First-principles data

formula, case, method, remark, "nitrogen addition energy measured from the stoichiometric interface, with an uncorrected N₂ reference at 0 K [eV per N added]"
a shorted capacitor of wurtzite AlN (0001) between Pt(111) electrodes, "8 cation planes thick, fcc Pt strained to fit the film, abrupt single-domain model, with 1/3 N added for each outermost cation at its top interface, polarized toward the top interface", LDA on r2SCAN+rVV10 geometries, not checked against measurements; an electrode reconstructed; an electrode reconstructed in the reference capacitor; includes any change in the interface's reconstruction, 0.72